Mo2 S2 Se4 Ti1 [P3m1], uniaxial [1-100] strain of -3%, laterally clamped
functional: r²SCAN+D3(BJ)
mean nearest-neighbor separation: 2.471 Å
shortest S–neighbor distance in the first coordination shell: 2.404 Å
longest center-to-vertex distance in the S coordination polyhedron: 2.421 Å

Co2 Fe1 Si1 [P4/mmm], lattice fixed to that of FeCo<sub>2</sub>Ga
functional: DFT (PBEsol)
mean nearest-neighbor separation: 2.443 Å
average nearest-neighbor distance at the 8-coordinate Si site: 2.443 Å

Al5 Co4 Mo1 [P4/mmm], under biaxial strain of +2.4% in the (001) plane, other dimensions fixed
functional: DFT (r2SCAN)
mean nearest-neighbor separation: 2.508 Å
shortest Co–neighbor distance in the first coordination shell: 2.463 Å
longest center-to-vertex distance in the Co coordination polyhedron: 2.492 Å

Na3 P1 S4 [Pmn2<sub>1</sub>], lattice fixed to that of Na<sub>3</sub>PSe<sub>4</sub>
functional: hybrid DFT (HSE06)
mean nearest-neighbor separation: 2.353 Å
mean distance between the S site and its first-shell neighbors: 2.058 Å

Au3 Mn1 Ti4 [P4/mmm], lattice fixed to that of Ti<sub>4</sub>MnCu<sub>3</sub>
functional: DFT (r2SCAN)
mean nearest-neighbor separation: 2.609 Å
average nearest-neighbor distance at the 14-coordinate Au site: 2.841 Å

Pt1 S6 Sn1 Ti1 [R3], under biaxial strain of +2% in the (0001) plane, other dimensions fixed
functional: HSE06+D3
mean nearest-neighbor separation: 2.413 Å
shortest Sn–neighbor distance in the first coordination shell: 2.553 Å
longest center-to-vertex distance in the Sn coordination polyhedron: 2.569 Å

LaCoAlGa [Cmc21], on the lattice of YCoAlGa
functional: DFT (PBEsol)
mean nearest-neighbor separation: 2.446 Å
average nearest-neighbor distance at the 13-coordinate La site: 3.101 Å

Br3 C3 N3 [C2/c], lattice fixed to that of C<sub>3</sub>Cl<sub>3</sub>N<sub>3</sub>
functional: rVV10
mean nearest-neighbor separation: 1.522 Å
mean distance between the Br site and its first-shell neighbors: 1.893 Å

As1 Ca2 I1 [P3m1], shear strain of +1.12% between the [0001] and [1-100] directions
functional: DFT (r2SCAN)
mean nearest-neighbor separation: 2.976 Å
shortest I–neighbor distance in the first coordination shell: 3.148 Å
longest center-to-vertex distance in the I coordination polyhedron: 3.298 Å

K1 Lu1 Te2 [R-3m], lattice fixed to that of KGdTe<sub>2</sub>
functional: DFT (PBEsol)
mean nearest-neighbor separation: 3.171 Å
average nearest-neighbor distance at the 6-coordinate Lu site: 3.053 Å

Pd8 Rh1 [I4/mmm], under biaxial strain of +2.25% in the (001) plane, other dimensions fixed
functional: DFT (r2SCAN)
mean nearest-neighbor separation: 2.778 Å
shortest Pd–neighbor distance in the first coordination shell: 2.775 Å
longest center-to-vertex distance in the Pd coordination polyhedron: 2.854 Å

Al1 Co1 Cu1 Ru1 [P4mm], shear strain of +2.25% between the [001] and [110] directions
functional: DFT (PBEsol)
mean nearest-neighbor separation: 2.449 Å
shortest Al–neighbor distance in the first coordination shell: 2.440 Å
longest center-to-vertex distance in the Al coordination polyhedron: 3.004 Å

RaIrNiSe6 [P312], on the lattice of RaIrPtSe6
functional: DFT (r2SCAN)
mean nearest-neighbor separation: 2.514 Å
average nearest-neighbor distance at the 6-coordinate Ni site: 2.378 Å

WSe2 [P-6m2], +3% biaxial strain in the (0001) plane, other dimensions held
functional: HSE06+D3
mean nearest-neighbor separation: 2.536 Å
shortest W–neighbor distance in the first coordination shell: 2.535 Å
longest center-to-vertex distance in the W coordination polyhedron: 2.536 Å

FeIr3 [Pm-3m], on the lattice of UIr3
functional: DFT (r2SCAN)
mean nearest-neighbor separation: 2.846 Å
average nearest-neighbor distance at the 12-coordinate Fe site: 2.846 Å

V2Pt2Se5Te3 [P3m1], on the lattice of Ta2Pt2Se5Te3
functional: rVV10
mean nearest-neighbor separation: 2.633 Å
average nearest-neighbor distance at the 6-coordinate V site: 2.677 Å

Bi3 Cr1 S2 Se6 [C2/m], lattice fixed to that of CrSb<sub>3</sub>Se<sub>6</sub>S<sub>2</sub>
functional: r²SCAN+rVV10
mean nearest-neighbor separation: 2.593 Å
average nearest-neighbor distance at the 6-coordinate Bi site: 2.780 Å

C4 Nb3 Ti1 [Pmm2], lattice fixed to that of TiNb<sub>3</sub>B<sub>4</sub>
functional: DFT (r2SCAN)
mean nearest-neighbor separation: 2.078 Å
average nearest-neighbor distance at the 2-coordinate C site: 2.175 Å

Zn2HfPbO6 [R3], on the lattice of Zn2HfSnO6
functional: DFT (r2SCAN)
mean nearest-neighbor separation: 2.003 Å
average nearest-neighbor distance at the 6-coordinate Pb site: 2.157 Å

As3 Ga2 In3 Sb2 [I-4m2], uniaxial [100] strain of -2.4%, laterally clamped
functional: DFT (r2SCAN)
mean nearest-neighbor separation: 2.592 Å
shortest Ga–neighbor distance in the first coordination shell: 2.508 Å
longest center-to-vertex distance in the Ga coordination polyhedron: 2.631 Å

In2 S2 Te1 [R3m], uniaxial [0001] strain of -2.25%, laterally clamped
functional: r²SCAN+D3(BJ)
mean nearest-neighbor separation: 2.708 Å
shortest Te–neighbor distance in the first coordination shell: 2.815 Å
longest center-to-vertex distance in the Te coordination polyhedron: 2.815 Å

F1 H1 O1 Sr1 [P6<sub>3</sub>mc], shear strain of +1.5% between the [1-100] and [11-20] directions
functional: hybrid DFT (HSE06)
mean nearest-neighbor separation: 1.722 Å
shortest Sr–neighbor distance in the first coordination shell: 2.465 Å
longest center-to-vertex distance in the Sr coordination polyhedron: 3.170 Å

kesterite Cu<sub>2</sub>ZnSnSe<sub>4</sub> [I-4], shear strain of +3% between the [100] and [001] directions
functional: DFT (r2SCAN)
mean nearest-neighbor separation: 2.438 Å
shortest Zn–neighbor distance in the first coordination shell: 2.456 Å
longest center-to-vertex distance in the Zn coordination polyhedron: 2.472 Å

Ge2 S3 Sn1 [P2<sub>1</sub>/m], lattice fixed to that of SnGe<sub>2</sub>Se<sub>3</sub>
functional: r²SCAN+rVV10
mean nearest-neighbor separation: 2.448 Å
mean distance between the S site and its first-shell neighbors: 2.607 Å

Mo1 S3 Te1 W1, freestanding sheet, under an in-plane biaxial strain of +0.8%
functional: DFT (r2SCAN)
mean nearest-neighbor separation: 2.462 Å
geometric thickness (center to center of the outermost atoms): 3.470 Å
shortest S–neighbor distance in the first coordination shell: 2.401 Å
longest center-to-vertex distance in the S coordination polyhedron: 2.435 Å

Al1 Ti6 W5 [Immm], uniaxial [100] strain of +3%, laterally clamped
functional: DFT (r2SCAN)
mean nearest-neighbor separation: 2.677 Å
shortest Al–neighbor distance in the first coordination shell: 2.824 Å
longest center-to-vertex distance in the Al coordination polyhedron: 3.236 Å

Al1 In5 P5 Sb1 [Pmm2], uniaxial [100] strain of +2%, laterally clamped
functional: DFT (r2SCAN)
mean nearest-neighbor separation: 2.558 Å
shortest Al–neighbor distance in the first coordination shell: 2.434 Å
longest center-to-vertex distance in the Al coordination polyhedron: 2.457 Å

BaCaHf2O6 [No. 225], fixed BaSrHf2O6 cell
functional: hybrid DFT (HSE06)
mean nearest-neighbor separation: 2.246 Å
average nearest-neighbor distance at the 12-coordinate Ca site: 2.933 Å

Pb4 Pd3 [R-3m], lattice fixed to that of Pd<sub>3</sub>Sn<sub>4</sub>
functional: DFT (r2SCAN)
mean nearest-neighbor separation: 2.715 Å
mean distance between the Pb site and its first-shell neighbors: 2.857 Å

La1 S1 Sb1 [Pmmn], lattice fixed to that of LaAsS
functional: DFT (PBEsol)
mean nearest-neighbor separation: 2.834 Å
average nearest-neighbor distance at the 2-coordinate Sb site: 2.809 Å

Fe4 Ga1 Zn1 [C2/m], uud spin arrangement
functional: DFT (PBEsol)
mean nearest-neighbor separation: 2.444 Å

Ge1 O4 Ti1 [I-4m2], lattice fixed to that of TiVO<sub>4</sub>
functional: DFT (r2SCAN)
mean nearest-neighbor separation: 1.897 Å
average nearest-neighbor distance at the 6-coordinate Ge site: 1.899 Å